[GGA-PBEsol] monoclinic VHf2ScC4 in P2/m, #10, -1.5% (010) biaxial strain: DOS near EF (about ±0.2 eV) = 0.193 states/eV per atom, strain energy per atom = 8.795 meV/atom, avg. in-plane stress (+ = tension) = -8.477 GPa
[r²SCAN] CaCu6Ga2 in P4/mmm: DOS near EF (about ±0.2 eV) = 0.339 states/eV per atom
[GGA-PBEsol] rhombohedral Ir3Sc4 in R-3m, #166, uniaxial strain ∥ [11-20]: +0.5%: DOS near EF (about ±0.2 eV) = 0.576 states/eV per atom, strain energy per atom = 0.203 meV/atom, longitudinal stress in uniaxial tension (+) or compression (−) = 0.682 GPa
[M06-SX] hexagonal Pt2Si3 in P6_3/mmc, #194, at 12 GPa: DOS near EF (about ±0.2 eV) = 0.180 states/eV per atom
[r²SCAN] triclinic InPdF6 in P-1, #2, uniaxially strained by +2.4% along [100], zero transverse strain (remark: doubtful: the average over energy may be far from the value at the Fermi level itself, and can even change the other way): DOS near EF (about ±0.2 eV) = 0.574 states/eV per atom
[GGA-PBEsol] cubic Zn4N in Pm-3m, #221: DOS near EF (about ±0.2 eV) = 0.331 states/eV per atom
[r²SCAN] monoclinic Al4NP2Sb in Pm, #6, using the Ga4NP2Sb cell parameters: DOS near EF (about ±0.2 eV) = 0.121 states/eV per atom
[r²SCAN] tetragonal NiSc5Mg4 in P4/mmm, #123, uniaxially strained by +2% along [001], zero transverse strain: DOS near EF (about ±0.2 eV) = 0.858 states/eV per atom, strain energy per atom = 1.911 meV/atom, longitudinal stress in uniaxial tension (+) or compression (−) = 1.375 GPa
[GGA-PBEsol] ScPdLiAl in I-4m2: DOS near EF (about ±0.2 eV) = 0.815 states/eV per atom, ⟨vF⟩ = 3.016 10⁵ m/s, Voigt–Reuss–Hill shear modulus = 48.70 GPa, isotropic Young's modulus in the Voigt–Reuss–Hill (VRH) scheme = 125.3 GPa, elastic modulus C11 = 141.6 GPa, elastic modulus C12 = 75.72 GPa
[r²SCAN] monoclinic Au4Pd3Hf2 in C2/m, #12, uniaxial strain ∥ [010]: +1.6%: DOS near EF (about ±0.2 eV) = 0.314 states/eV per atom, strain energy per atom = 1.443 meV/atom, longitudinal stress in uniaxial tension (+) or compression (−) = 1.651 GPa
[GGA-PBEsol] Nb4VRu5 in P4/mmm: DOS near EF (about ±0.2 eV) = 1.102 states/eV per atom
[SCAN] rhombohedral CuGePSe in R3m, #160, +1.5% (10-10) biaxial strain: DOS near EF (about ±0.2 eV) = 0.140 states/eV per atom